Simulation summary

Compound; Space group; Functional; Formation energy per atom [eV per atom]
tetragonal TiFe₂Co₅; No. 139; r²SCAN; -0.17